r2SCAN on HSE06 geometries gives osmium replacing zirconium in monoclinic ZrO2 (charge -3, spin 1/2, about C1 symmetry, nucleus: O with 1 Os at 2.08 Å and 3 Zr at 2.11 to 2.23 Å, 2.08 Å from the atom with the most spin) (remark: this charge is never the stable one; in a test radical the isotropic part was over 25% off the all-electron value) an isotropic ¹⁷O hyperfine coupling a of -0.59 MHz and an axial ¹⁷O hyperfine coupling b (A∥ = a + 2b) of -2.88 MHz. DFT-HSE06 gives gold replacing magnesium in B1 MgO (charge +1, spin 1, about Oh symmetry, nucleus: O with 5 Mg at 2.09 to 2.14 Å and 1 Au at 2.17 Å, 2.17 Å from the atom with the most spin, mean of 6 alike) an isotropic ¹⁷O hyperfine coupling a of -33.5 MHz, an axial ¹⁷O hyperfine coupling b (A∥ = a + 2b) of -15.1 MHz, a quadrupole coupling eQVzz/h of ¹⁷O of -4.95 MHz, a field-gradient asymmetry η of 0.00, a net spin on the atom (in its Voronoi cell) of 0.170 electrons and a net s spin on the atom (in its PAW sphere) of 0.009 electrons. DFT-HSE06 gives the lithium–tin complex (Li(i)–Sn(Hf)) in monoclinic HfO2 (space group P21/c) (charge 0, spin 1/2, about C1 symmetry, nucleus: O with 3 Hf at 2.11 to 2.24 Å and 1 Sn at 2.20 Å, 2.2 Å from the atom with the most spin) (remark: this charge is never the stable one) an isotropic ¹⁷O hyperfine coupling a of -68.4 MHz, an axial ¹⁷O hyperfine coupling b (A∥ = a + 2b) of -7.87 MHz, a quadrupole coupling eQVzz/h of ¹⁷O of -1.76 MHz, a field-gradient asymmetry η of 0.27, a net spin on the atom (in its Voronoi cell) of 0.061 electrons and a net s spin on the atom (in its PAW sphere) of 0.007 electrons. r2SCAN on HSE06 geometries predicts that the titanium–strontium complex (Ti(Hf)–Sr(Hf)) in HfZrO4 (space group Pc) (polar orthorhombic phase, Hf and Zr in alternate (001) planes, charge -1, spin 1/2, about C1 symmetry, nucleus: O with 1 O at 2.07 Å, 2 Zr at 2.15 to 2.40 Å and 2 Hf at 2.16 to 2.27 Å, 2.07 Å from the atom with the most spin) (remark: this charge is never the stable one; in a test radical the isotropic part was over 25% off the all-electron value) has an isotropic ¹⁷O hyperfine coupling a of -91.8 MHz and an axial ¹⁷O hyperfine coupling b (A∥ = a + 2b) of -59.7 MHz. r2SCAN on HSE06 geometries predicts that Al on Si's site next to Sn on Si's site in alpha-quartz SiO2 (space group P3221) (charge 0, spin 1/2, about C1 symmetry, nucleus: O with 1 Si at 1.59 Å and 1 Al at 1.69 Å, 2.67 Å from the atom with the most spin) (remark: HSE06, which gave the structure, may spread the hole too far; in a test radical the isotropic part was over 25% off the all-electron value) has an isotropic ¹⁷O hyperfine coupling a of -6.39 MHz and an axial ¹⁷O hyperfine coupling b (A∥ = a + 2b) of -12.1 MHz. DD-PBE0 on HSE06 geometries predicts that Ge on Al's site next to Hf on Al's site in alpha-Al2O3 (space group R-3c) (charge -1, spin 1/2, about C3 symmetry, nucleus: O with 4 Al at 1.81 to 2.02 Å, 4.2 Å from the atom with the most spin, mean of 3 alike) has an isotropic ¹⁷O hyperfine coupling a of -3.27 MHz, an axial ¹⁷O hyperfine coupling b (A∥ = a + 2b) of -0.43 MHz and a net spin on the atom (in its Voronoi cell) of 0.002 electrons. r2SCAN on HSE06 geometries predicts that the iron–aluminum complex (Fe(Ga)–Al(Ga)) in beta-Ga2O3 (space group C2/m) (charge +1, spin 2, on the Ga site with 6 O at a mean 2.00 Å and the Ga site with 6 O at a mean 2.00 Å, about C1 symmetry, nucleus: O with 2 Ga at 1.87 to 1.99 Å, 1 Al at 1.97 Å and 1 Fe at 2.18 Å, 2.18 Å from the atom with the most spin) (remark: the ground state is unsure; in a test radical the isotropic part was over 25% off the all-electron value) has an isotropic ¹⁷O hyperfine coupling a of -13.7 MHz and an axial ¹⁷O hyperfine coupling b (A∥ = a + 2b) of -4.25 MHz. DFT-HSE06 predicts that As on Ge's site next to N on O's site in rutile GeO2 (space group P42/mnm) (charge +1, spin 1/2, about Cs symmetry, nucleus: O with 1 As at 1.85 Å and 2 Ge at 1.94 Å, 2.43 Å from the atom with the most spin) has an isotropic ¹⁷O hyperfine coupling a of 4.96 MHz, an axial ¹⁷O hyperfine coupling b (A∥ = a + 2b) of -1.50 MHz, a quadrupole coupling eQVzz/h of ¹⁷O of 8.50 MHz, a field-gradient asymmetry η of 0.52, a net spin on the atom (in its Voronoi cell) of 0.000 electrons and a net s spin on the atom (in its PAW sphere) of -0.001 electrons.